compound, symmetry, case, functional, result
Al2PdV, #123, -, vdW-DF2, basal-plane ρλ 12.87 10⁻¹⁶ Ω m²; (ρλ)_c 10.47 10⁻¹⁶ Ω m²
TaNiP, P63/mmc, -, DFT (PBEsol), "basal-plane ρλ 22.29 10⁻¹⁶ Ω m²; (ρλ)_c 29.98 10⁻¹⁶ Ω m²; Poisson's ratio from the Hill-averaged bulk and shear moduli 0.321; aggregate compressional wave velocity V_P 5.719 km s⁻¹; speed of sound (shear waves, polycrystal) 2.934 km s⁻¹; Θ_D (elastic) 415.2 K"
Au2Hf, #139, -, r2SCAN meta-GGA, basal-plane ρλ 17.75 10⁻¹⁶ Ω m²; (ρλ)_c 29.29 10⁻¹⁶ Ω m²
Ag2YLa, #123, -, r2SCAN meta-GGA, basal-plane ρλ 11.74 10⁻¹⁶ Ω m²; (ρλ)_c 16.59 10⁻¹⁶ Ω m²
La2Mg, #139, -, r2SCAN meta-GGA, basal-plane ρλ 10.68 10⁻¹⁶ Ω m²; (ρλ)_c 19.09 10⁻¹⁶ Ω m²
Zn2SrP, #119, -, r2SCAN meta-GGA, basal-plane ρλ 19.33 10⁻¹⁶ Ω m²; (ρλ)_c 27.43 10⁻¹⁶ Ω m²
GaSc2C, #160, -, r2SCAN meta-GGA, basal-plane ρλ 18.90 10⁻¹⁶ Ω m²; (ρλ)_c 50.41 10⁻¹⁶ Ω m²
PtRh, P-6m2, -, DFT (PBEsol), basal-plane ρλ 4.244 10⁻¹⁶ Ω m²; (ρλ)_c 3.449 10⁻¹⁶ Ω m²
ZnNiLaSi, #160, at the lattice parameters of LaNiZnAl, DFT (PBEsol), basal-plane ρλ 12.62 10⁻¹⁶ Ω m²; (ρλ)_c 15.24 10⁻¹⁶ Ω m²
InZn3, #166, -, DFT (PBEsol), basal-plane ρλ 6.688 10⁻¹⁶ Ω m²; (ρλ)_c 9.417 10⁻¹⁶ Ω m²
RuAl, I41/amd, on the lattice of RuPt, r2SCAN meta-GGA, basal-plane ρλ 8.371 10⁻¹⁶ Ω m²; (ρλ)_c 9.523 10⁻¹⁶ Ω m²
Zn2C, #164, -, DFT (PBEsol), basal-plane ρλ 8.971 10⁻¹⁶ Ω m²; (ρλ)_c 11.01 10⁻¹⁶ Ω m²